First-principles data

Formula, Symmetry, Case, Method, "Distance from the Re atom to its nearest neighbour, N (charge +4) [Å]", Displacement of the Re atom from the lattice site (charge +4) [Å], "Distance from the Re atom to its nearest neighbour, N (charge +3) [Å]", Displacement of the Re atom from the lattice site (charge +3) [Å], "Distance from the Re atom to its nearest neighbour, N (charge +2) [Å]", Displacement of the Re atom from the lattice site (charge +2) [Å]
ScAl7N8, Cm, "Re on Al's site, an ordered alloy, on the 2a site with 4 N neighbours at a mean 1.91 Å", r2SCAN, 1.81, 0.06, 1.87, 0.11, 1.90, 0.24